| Crystal | System | Functional | Remark | Result |
|---|---|---|---|---|
| Ti(0001) with 3.4×10¹⁴ cm⁻² I adsorbed on the terrace | etch step *TiI3 + *I → TiI4(g) (the Ti is an adatom, and takes I from the terrace), 1.19 nm² supercell | r2SCAN+rVV10 | not checked against measurements; a higher saddle may lie on the way; other bonds change too; r2SCAN+rVV10's magnetism here may be an artefact; the reference surface isn't in its lowest form | reverse barrier from the adsorbed products 0.11 eV |
| bare GaP(110) | etch step *GaBr + HBr(g) → *GaBr-Br + H (on 1 P), where Br is shared with Ga (HBr splitting its H-Br bond; once the site has reacted with 1 HBr), 1.25 nm² cell | ωB97M-V//r2SCAN+rVV10 | not checked against measurements; a barrierless path may exist; a higher saddle may lie on the way; the product is barely a minimum; the saddle covers only a later part of the step; the saddle covers only part of the step | transition-state energy relative to the final state, E$_{TS}$ − E$_{FS}$ 0.01 eV |
| threefold-coordinated C adatom atop a second-layer C, bonded to three Si and carrying a dangling bond, near the SiO$_{2}$/4H-SiC interface on the polar faces | 0.5 Å into the amorphous SiO2 from interface 1, the Si face, (0001), of 4H-SiC against SiO2, total charge 0, reaction: C• + HF → C-F + H | HISS | one path at one site in one model; a route with other bond changes is lower; the released atom ends up bonded, not free; an end point may not be fully relaxed; the climb out of an intermediate well exceeds this barrier; more than one step, with one saddle converged; not checked against measurements | back-reaction barrier, E$_{b}$,rev 2.32 eV |
| an O vacancy near the interface of Al2SiO5 on GaN(0001) | 0.8 Å into the amorphous Al2SiO5 from interface 1, the Ga face, (0001), of GaN against Al2SiO5, total charge 0, reaction: the O vacancy + H2 → 2 H on its cations | HISS | one path at one site in one model; not checked against measurements | back-reaction barrier, E$_{b}$,rev 1.30 eV |
| uncovered (10$\bar{1}$0) face of ZnO in the wurtzite structure | reaction ZrCp(NMe2)3 → Zr(C5H5)(NMe2)2* + NMe2* (dissociative adsorption), 1.34 nm² supercell | HSE06-D3(BJ)//r2SCAN+rVV10 | r2SCAN+rVV10 missed its lab check on barriers; a higher saddle may lie on the way; a lower path may exist; crowded by its periodic images; the saddle covers only a later part of the step; the saddle covers only part of the step | reverse barrier height E$_{b}$,rev 0.98 eV |
| otherwise hydrogen-terminated Ge(001) 2x1 surface | reaction Sb(CH3)3(g) → Sb(CH3)2* + CH3* (dissociative adsorption) at the two atoms of one dimer (bare Ge and bare Ge), 2.56 nm² supercell | RPBE//r2SCAN+rVV10 | r2SCAN+rVV10 missed its lab check on barriers; one fragment hasn't reached its own site; other bonds change too | reverse barrier height E$_{b}$,rev 1.71 eV |
| silicon (100)-(2×1) with a single bromine on each dimer atom | etch step (*Si)2(*SiBr)SiBr + F(g) → (*Si)2SiBrF + *SiBr• (F• breaking the Si-Si dimer bond), 1.18 nm² supercell | rev-vdW-DF2//r2SCAN+rVV10 | r2SCAN+rVV10 missed its lab check on barriers; a barrierless path may exist; a lower path may exist; its electronic state is in doubt; other bonds change too; semilocal DFT tends to lower or remove radicals' barriers; the etchant has already bound at the start; the path was followed in a higher electronic state; the saddle covers only part of the step; the saddle may be that of another motion | transition-state energy relative to the final state, E$_{TS}$ − E$_{FS}$ 0.28 eV |
| oxygen vacancy (V_O) close to the interface between amorphous HfO$_{2}$ and amorphous SiO$_{2}$ | 0.3 Å into the amorphous SiO2 from interface 2, total charge +1, reaction: H in the O vacancy → the vacancy + H on a nearby anion | DFT (r2SCAN) | one path at one site in one model; the end is hardly a minimum; not checked against measurements | back-reaction barrier, E$_{b}$,rev 0.02 eV; reaction energy 2.33 eV |
| oxygen vacancy (V_O) close to the interface between amorphous ZrO$_{2}$ and amorphous Al$_{2}$O$_{3}$ | 5.4 Å into the amorphous ZrO2 from interface 1, total charge 0, reaction: the O vacancy + H2 → 2 H on its cations | HISS | one path at one site in one model; the H2 is bound to the site; a doubtful saddle; no saddle lies above both ends; more than one step, with one saddle converged; not checked against measurements | back-reaction barrier, E$_{b}$,rev 1.76 eV |
| H-terminated 4H-SiC(0001) (one H per surface Si atom) | etch step (*C)SiF3 + HF(g) + H2O(g) → *CH + H2O(g) + SiF4(g) (HF breaking the last Si-C back bond, with H2O as the proton's relay; once the site has reacted with 2 HF), cell area 0.98 nm² | RPBE//r2SCAN+rVV10 | r2SCAN+rVV10 missed its lab check on barriers; a barrierless path may exist; a higher saddle may lie on the way; a lower path may exist; may include the relief of strain in an etched pit; on the hexagonally stacked one of this polytype's two terraces; the saddle covers only a later part of the step; the saddle covers only part of the step | reverse barrier from the adsorbed products 5.02 eV |